Computed values

1. an antiparallel bilayer of Bi2Se3 on InSe midway between AbbA BaCbA and AbbA CbAcB stacking, sites lettered from the bottom, anions in capitals, strained to a common lattice: LDA (remark: not checked against measurements) energy relative to AbbA BaCbA stacking 12.52 meV per unit cell, interlayer distance between facing atomic planes 2.885 angstrom, electrostatic potential difference (vacuum above minus vacuum below) -18.4 mV